DFT results

Task: estimate the PET-OMat-S (machine-learned potential) result for Ta_Mo× in TaNbMoP3 (Amm2) (pure-element reservoirs, 30-atom supercell).
Answer: formation enthalpy -0.48 eV